First-principles data

Formula & Space group & Method & Density [g/cm3] & Energy relative to competing phases [meV/atom] \\
\hline
hexagonal LiVCl$_3$ & No. 182 & r²SCAN+U+rVV10 & 2.76 & 34 \\